Simulation summary

[PET-OMAD-S (machine-learned potential)] RuIr7 [Fm-3m]: volume = 13.9 Å³ per atom
[HSE06] rhombohedral MoPb3O6 [R-3]: density = 8.188 g/cm³, mean distance to the nearest neighbour = 2.040 Å, lattice constant a = 10.25 Å, lattice constant c = 10.88 Å, mean distance from the Pb site to its 6 nearest neighbours = 2.565 Å
[PET-OMAD-S (machine-learned potential)] tetragonal Ca2HgNBi [P4/mmm] (remark: without LO-TO splitting): highest zone-center phonon frequency = 396 cm⁻¹
[rVV10] trigonal GaIn5Se3S3 [P3m1], +2.25% biaxial strain parallel to (0001) (remark: without LO-TO splitting): highest zone-center phonon frequency = 252 cm⁻¹